First-principles data

gallium nitride, point defect Co_Ga, charge 0, spin 2, about Cs symmetry, nucleus: N with 1 Co at 1.94 Å and 3 Ga at 1.94 to 1.96 Å, 1.94 Å from the atom with the most spin by r²SCAN on HSE06 geometries (remark: in a test radical the isotropic part was over 25% off the all-electron value) => isotropic ¹⁴N hfcc 8.17 MHz, dipolar hyperfine coupling T of ¹⁴N (A∥ = A_iso + 2T) 1.62 MHz
β-silicon nitride, point defect V_N, charge -2, spin 1/2, on the N site with 3 Si at a mean 1.74 Å, about Cs symmetry, nucleus: N with 3 Si at 1.73 to 1.74 Å, 3.4 Å from the atom with the most spin, mean of 2 alike by HSE06 hybrid DFT => isotropic ¹⁴N hfcc 2.76 MHz, dipolar hyperfine coupling T of ¹⁴N (A∥ = A_iso + 2T) 0.61 MHz, quadrupolar coupling constant C_Q for nitrogen-14 -2.33 MHz, EFG asymmetry parameter η 0.14, spin-up minus spin-down electron count in the atom's Voronoi cell 0.018 electrons, local s-channel spin population (PAW-sphere projection) 0.001 electrons
sinoite (disilicon dinitride oxide), point defect Ti_Si, charge -1, spin 1/2, about C1 symmetry, nucleus: N with 2 Si at 1.67 Å and 1 Ti at 1.97 Å, 1.97 Å from the atom with the most spin by HSE06 hybrid DFT => isotropic ¹⁴N hfcc -5.27 MHz, dipolar hyperfine coupling T of ¹⁴N (A∥ = A_iso + 2T) 0.89 MHz, quadrupolar coupling constant C_Q for nitrogen-14 1.11 MHz, EFG asymmetry parameter η 0.13, spin-up minus spin-down electron count in the atom's Voronoi cell 0.024 electrons, local s-channel spin population (PAW-sphere projection) -0.002 electrons
aluminum nitride, point defect Al_N, charge +1, spin 3/2, about C3v symmetry, nucleus: N with 4 Al at 1.85 to 1.90 Å, 3.46 Å from the atom with the most spin, mean of 3 alike by PBEsol on HSE06 geometries => isotropic ¹⁴N hfcc 3.19 MHz, dipolar hyperfine coupling T of ¹⁴N (A∥ = A_iso + 2T) 0.69 MHz, quadrupolar coupling constant C_Q for nitrogen-14 0.28 MHz, spin-up minus spin-down electron count in the atom's Voronoi cell 0.043 electrons